Calculated properties

According to r2SCAN+rVV10, the etch step *ZrF + HF(g) → *ZrF-F + H (on 1 O), where F is shared with Zr (HF splitting its H-F bond; once the site has reacted with 1 HF) on uncovered monoclinic ZrO2 (-111) (1.33 nm² cell) has a product-state length of the new Zr-F bond of 2.26 Å. At the B3LYP-D4/C-PCM level, the fourth TS on the aqueous pathway for H2F3⁻-induced Si–N bond cleavage in the Si(NH2)F2–N(SiH3)2 cluster representing silicon nitride (3 further explicit waters, etchant at 1 mol/L, associative path; at this point: 2 H transfers) shows a r(Si–N_leaving) of 1.885 Å and an imaginary-mode frequency ν_i (magnitude) of 1071 cm-1. At the ωB97X-D3(BJ) level, the gas-phase oxidative addition CuCp + H2O → CuHCp(OH) shows an atomic charge of Cu in the first reactant from Hirshfeld population analysis of 0.42 e, a length of the oxygen–hydrogen bond that reacts in the second reactant of 0.96 Å, a Mayer bond order of the reacting O-H bond in the second reactant of 1.00 and a q_Hirshfeld(O) in reactant 2 of -0.33 e. At the r2SCAN+rVV10 level, the polar Pca2₁ phase of ZrO2 with 3.12 cat.% Y and Cl on 1.56% of anion sites (stress-free, one quasi-random Zr31YO63Cl cell, uniform polarization reversal with oxygen crossing the cation planes, through Pbcm) shows a mean anion shift relative to the cation sublattice of 0.683 Å and an anion effective charge Z_eff averaged over its displacement of -2.02 e. At the HSE06 on r2SCAN geometries level, an O atom (bonded to 1 Ga and 3 Zn; to 1 Ga and 2 Zn without the defect; 3.87 Å from the defect) at an O vacancy holding one H (charge +1; as H on metal; the missing O was bonded to 1 Ga and 3 Zn; nearest metals Ga at 1.8 Å, Zn at 2.1 Å, Zn at 2.6 Å, Zn at 2.8 Å and Ga at 3.2 Å) in amorphous oxide of Ga and Zn in the atomic ratio 1:5 (remark: such values missed their lab check; a learned potential made the glass) shows a nuclear quadrupole coupling constant C_Q of ¹⁷O of 4.53 MHz. At the PBEsol on HSE06 geometries level, substitutional osmium on the gallium site in zinc blende GaAs (F-43m) (charge 0, spin 1/2, about C3v symmetry, nucleus: As with 1 Os at 2.38 Å and 3 Ga at 2.46 to 2.49 Å, 2.38 Å from the atom with the most spin, mean of 3 alike) (remark: sensitive to the k-mesh) shows a C_Q(⁷⁵As) of -22.6 MHz and a Voronoi spin population of the atom of 0.027 electrons. According to r2SCAN ΔSCF, an O atom (neighbours Ga at 1.87 Å (which has 4 O), Ga at 2.00 Å (5 O), In at 2.11 Å (4 O), In at 2.56 Å (5 O)) in amorphous oxide of In and Ga in the atomic ratio 1:1 (defect-free, quenched sample 5) (remark: not checked against measurements; a learned potential made the glass) has an oxygen 1s core-level binding energy minus its mean value in the film without defects of 0.47 eV. At the transition-state theory on HSE06//r2SCAN+rVV10 with r2SCAN+rVV10's prefactor level, a single adatom of Ti on a one-layer-thick MoTe2 sheet (remark: the same calculation in r2SCAN+rVV10 missed its lab check on barriers) shows a rate constant k_hop(25 °C) per path, easiest direction of 580000 s⁻¹, a rate constant k_hop(100 °C) per path, easiest direction of 1.5e+07 s⁻¹, a rate constant k_hop(250 °C) per path, easiest direction of 5.8e+08 s⁻¹ and a rate constant k_hop(400 °C) per path, easiest direction of 4.5e+09 s⁻¹. At the HSE level, La on Al's site next to Si on Al's site in alpha-Al2O3 (R-3c) (charge 0, spin 1/2, about C1 symmetry) (remark: this charge is never the stable one) shows a spin population summed over all Al atoms of 0.03 electrons, a spin population summed over all La atoms of 0.03 electrons, a spin population summed over all O atoms of 0.43 electrons and a spin population summed over all Si atoms of 0.50 electrons. At the rev-vdW-DF2//r2SCAN+rVV10 level, the ligand transfer F* + SiHCl(CH3)2 → Cl* + SiHF(CH3)2, which hands Cl to a top Cd atom (originally bonded to 7 F) on (111) CdF2 (1.50 nm² cell) (remark: r2SCAN+rVV10 missed its lab check on barriers; a more strongly bound state lies off this path) shows an E_a,overall (largest rise from any state to a later one, incl. desorption) of 0.31 eV. At the HISS level, substitutional iron on the yttrium site in cubic Y2O3 (Ia-3) (on the Y site with 6 O neighbours at a mean 2.28 Å, net spin 5 μB at charge 0 and 4 μB at charge -1) (remark: such values missed their lab check) shows an emission linewidth at 0 K for electron capture by the 0 charge state of 0.64 eV. At the ωB97M-V/SMD//B3LYP-D4 with 12 explicit outer waters and a learned potential's vibrations level, the aqueous conversion of [Ag(C2H8N2)(OH)] (T-shaped, singlet, ligand bound by 2 amine N) to [Ag(C2H8N2)(OH)] (linear, singlet, ligand bound by 1 amine N) (ligand, in any protonation state: ethylenediamine) (remark: not checked against measurements; unsure by about 10 kJ/mol) shows a ΔG°(25 °C) of 2.0 kJ mol⁻¹. At the RPBE//r2SCAN+rVV10 level, the removal of one surface atom as SiF3(g) on F/4H-SiC(11-20) at 29.8 F per nm², starting from the bare surface (1.07 nm² cell) (remark: not checked against measurements; a rebuilt layer, which a real surface needn't reach; an upper bound) shows a lowest removal energy found among the sites, with any ligands supplied by the surface of -0.71 eV. According to r2SCAN on r2SCAN+rVV10 geometries, a C atom (in a molecule with no bond to the surface; bonded to 3 H and N; one of 8 alike) of intact adsorbed Zr(NMe2)4 on β-Si3N4(0001) with 6.0 NH2 and 6.0 NH per nm² (coverage 0.67 per nm²) has an initial-state Bader charge of C (no core hole) of 0.40 e, a final-state Bader charge of C, including the core-hole charge of -0.75 e, a Bader electrons gained by the adsorbate upon core-hole creation (overestimates the charge transfer) of 0.06 and a highest minus lowest initial-state C 1s core-level shift (CLS) among like atoms of 0.50 eV. According to rev-vdW-DF2, the reaction CuCl* → Cu* + Cl* on Al/Cu-terminated η2-CuAl(001) (axes b < c < a) (remark: this method missed its lab check) has an E_TS − E_IS, with the adsorbed reactant as initial state of 0.43 eV and an E_TS relative to the gas-phase reactant of -3.09 eV. According to r2SCAN+rVV10, the reaction ZrCl4 → ZrCl3* + Cl* (dissociative adsorption) on bare wurtzite ZnO(10-10) (1.34 nm² cell) has a ΔZPE (adsorbed reactants → transition state) of -0.02 eV, a zero-point energy of the transition state relative to that of the isolated reactants of 0.01 eV, a ZPE correction to E_ads (before reaction) of 0.03 eV and a zero-point energy correction to ΔE_rxn (separated reactants → product) of 0.01 eV. At the HSE06-D3(BJ) on r2SCAN+rVV10 geometries level, a parallel bilayer of H-WTe2 on HfS2 in AbC CaC stacking (sites lettered from the bottom, anions in capitals, strained to a common lattice) (remark: not checked against measurements; rough, as the gap is nearly or fully closed; sensitive to the layer spacing, which this method didn't relax) shows an energy relative to AbC AbA stacking of 136.85 meV per unit cell. At the r2SCAN+rVV10 on r2SCAN geometries level, an interstitial Ir atom in amorphous hydrogenated silicon carbonitride, a-SiCN:H, containing 21 at.% H (charge +3, Fermi level at mid-gap, mean over cells' lowest sites) (remark: not checked against measurements; the glass is a bond-switching model; the guest binds to a flaw of the glass in some cells) shows a formation energy in the Ir-rich limit (bulk Ir reference) of 3.47 eV and a solution energy relative to an isolated Ir atom of -4.11 eV. According to ωB97M-V/SMD//B3LYP-D4, the second intermediate in the aqueous cleavage of the Si-O bond of Si(OSiH3)3-OSiH3 (a cluster model of SiO2) by HF with H3PO4 (3 further explicit waters, etchant at 1 mol/L, its parts already together, associative path; at this point: adduct) has a bond order (Wiberg) of the Si–O linkage to the departing fragment of 0.37, an IAO partial charge of the central Si of 1.91 e, a partial charge on the leaving oxygen from intrinsic atomic orbital analysis of -0.84 e and a Wiberg bond order of the new Si–F bond of 0.52. At the PBE0-D3(BJ) on r2SCAN+rVV10 geometries level, the reaction In-O + HCl → In-Cl + H-O of one molecule with one In-O bond in InGaZnO4 with an amorphous structure (at one 2.15 Å bond picked as typical, with the attacked In bonded to 5 O, and the leaving O to 1 Ga, 1 Zn and 2 In at angles of 105°, 106° and 120° to the bond) (remark: the same calculation in r2SCAN+rVV10 missed its lab check on reaction energies; a learned potential made the glass; other bonds change too; the search is unsure in glasses with a metal; the molecule falls apart with no barrier) shows an energy of reaction from the separated gas molecule and glass, negative when energetically favored of 1.06 eV. At the harmonic transition-state theory on rev-vdW-DF2 level, the reaction TiCpCl3* → Ti(cyclo[CCHCHCHCH])Cl3* + H* on Si/Ti-terminated C54-TiSi2(131) (axes a < b < c) (remark: this method missed its lab check on barriers; an adsorbate's ring lies on the surface, and has nearly left its metal; close to its periodic image, so may depend on the cell's size; the barrier may be too low, as DFT didn't follow the whole path; a much lower path may exist; it probably has a faster way to split) shows a log10 of the backward rate constant in site⁻¹ s⁻¹ at 300 °C and unit coverages of -2.4. According to r2SCAN on r2SCAN+rVV10 geometries, a surface O atom (bonded to 2 H and Hf; donating 2 H bonds to I; 0.1 Å above the adsorbate-free surface's top heavy atom) beside reacted SiI4 (split into I3Si (on Hf and O) and I (on Hf)) on hydroxylated monoclinic HfO2 (-111) facet with 2.3 terminal OH and 2.3 μ-OH groups per nm² (coverage 0.76 per nm²) (remark: other products may be lower) has an initial-state Bader charge of O (no core hole) of -1.33 e and a final-state Bader charge of O, including the core-hole charge of -0.92 e. According to PBEsol on HSE06 geometries, interstitial N in bixbyite In2O3 (Ia-3) (charge +2, spin 1/2, about C1 symmetry, nucleus: In with 6 O at 2.10 to 2.27 Å, 2.85 Å from the atom with the most spin) (remark: the isotropic part lacks core polarization) has an isotropic hyperfine coupling constant a_iso for ¹¹⁵In of 107 MHz and an anisotropic ¹¹⁵In hyperfine interaction constant b (A∥ = a + 2b) of 3.39 MHz. At the HSE06-D3//r2SCAN+rVV10 level, InMe3 adsorbed on hydroxylated MgO(111), with 13.1 bridging OH per nm² (coverage 1.09 per nm², intact) (remark: not checked against measurements) shows an adsorption energy E_ads (negative = exothermic) of -1.34 eV.